When a free-standing (111) film of 3 cation layers cut from monoclinic (P21/c) HfO2 (in-plane lattice relaxed, with areas as cut, bare) is calculated with LDA on r2SCAN+rVV10 geometries (remark: not checked against measurements), the γ_surf (mean of both faces) is 1.5 J m⁻², the energy above the bulk monoclinic (P21/c) polymorph is 748.3 meV per cation and the absolute vacuum-level difference between the two surfaces is 0.00 eV. When a free-standing (011) film of 7 cation layers cut from antipolar orthorhombic (Pbca) ZrO2 (indexed on a 10.1 × 5.3 × 5.1 Å cell, bare) is calculated with LDA on r2SCAN+rVV10 geometries (remark: not checked against measurements), the γ_surf (mean of both faces) is 1.9 J m⁻², the energy above the bulk monoclinic (P21/c) polymorph is 645.0 meV per cation, the energy of the parent bulk crystal relative to the bulk monoclinic (P21/c) phase is 26.4 meV per cation and the absolute vacuum-level difference between the two surfaces is 0.00 eV. We ran one-shot HSE06 on r2SCAN+rVV10 orbitals and geometries on an unsupported 5-cation-layer Hf0.5Zr0.5O2 (-111) slab cleaved from the monoclinic P21/c phase (Hf and Zr on alternating planes, each surface covered with 4 HF per 44 Å² cell) (remark: not checked against measurements) and found that its γ_surf (mean of both faces, relative to the crystal and free HF at 0 K) is -0.9 J m⁻², its excess energy over the bulk monoclinic (P21/c) polymorph and free HF molecules at 0 K is -257.9 meV per cation and its binding energy per adsorbed HF relative to the pristine film (negative for favorable binding) is -1.387 eV. We ran rev-vdW-DF2 on the (110) surface of ZrSi2 (space group Cmcm) (outer planes as cut: Si/Zr/Zr/Si at depths of 0.0/0.5/1.3/1.8 Å, axes: 3.7 × 14.8 × 3.7 Å) (remark: not checked against measurements) and found that its γ_surf (at mid-range chemical potentials) is 2.3 J m⁻², its γ_surf (Si-poor limit) is 2.3 J m⁻² and its γ_surf (Si-rich limit) is 2.3 J m⁻².